Computed values

Formula; Symmetry; Method; Formation energy [eV/atom]
PtRhAl2; Fm-3m; r2SCAN; -1.1